Bi2 Se2 Te1, freestanding sheet, double layer, interlayer rotation 180°, Se–Se eclipsed across the interface; PBE+D3(BJ); calculated smallest direct gap: 1.086 eV
Zn2AsBr, sheet, two layers, turned 180°, Br over Br; PBE+D3(BJ); binding energy of the two layers: 0.275 J/m²